* Ag2Cu3Al5 (Cm), -1.6% biaxial strain in the (100) plane: GGA-PBEsol density of states within about 0.2 eV of the Fermi level 0.227 states/eV per atom, energy relative to the unstrained cell 5.274 meV/atom, mean in-plane stress, positive in tension -3.590 GPa
* Hf2Ti4NiSb (Pm), biaxially strained by +1.6% in the (100) plane: SCAN+rVV10 density of states within about 0.2 eV of the Fermi level 0.974 states/eV per atom
* TaWNiAl5 (Pmm2): GGA-PBEsol density of states within about 0.2 eV of the Fermi level 0.469 states/eV per atom, shear modulus (Hill average) 93.80 GPa, Young's modulus (Hill average) 234.8 GPa, Poisson's ratio (Hill average) 0.251, longitudinal speed of sound in a polycrystal 5.965 km/s, transverse speed of sound in a polycrystal 3.437 km/s
* MnNi5Fe2 (I4/mmm), biaxially strained by -3% in the (001) plane: rev-vdW-DF2+SOC density of states within about 0.2 eV of the Fermi level 1.002 states/eV per atom, largest spin moment on one atom 3.025 μB, largest orbital moment on one atom, in size 0.052 μB
* Sc2Ni2Zn (Immm), at 6 GPa: SOGGA density of states within about 0.2 eV of the Fermi level 0.603 states/eV per atom
* Ni2GeSi (P4/nmm): r²SCAN (remark: doubtful) density of states within about 0.2 eV of the Fermi level 0.285 states/eV per atom
* Y2Nb2CSi2 (C2/m), in the Y2Cr2CSi2 lattice: optB88-vdW density of states within about 0.2 eV of the Fermi level 0.710 states/eV per atom
* Gd2Rh3Al (R-3m): HSE density of states within about 0.2 eV of the Fermi level 0.307 states/eV per atom, spin polarisation near the Fermi level 18.44 %, shear modulus (Hill average) 48.57 GPa, Young's modulus (Hill average) 129.7 GPa, elastic constant C11 223.8 GPa, elastic constant C12 61.13 GPa
* Lu2SnO (P4/nmm), +4.5% uniaxial deformation along [110]: r²SCAN-L density of states within about 0.2 eV of the Fermi level 0.130 states/eV per atom
* A15 Mo3Si (Pm-3n): GGA-PBEsol (remark: doubtful) density of states within about 0.2 eV of the Fermi level 0.495 states/eV per atom
* Zr2Co2Cu (Immm): vdW-DF-cx density of states within about 0.2 eV of the Fermi level 0.918 states/eV per atom
* PtC (R-3m): r²SCAN-L density of states within about 0.2 eV of the Fermi level 0.412 states/eV per atom, mean Fermi velocity 6.978 10⁵ m/s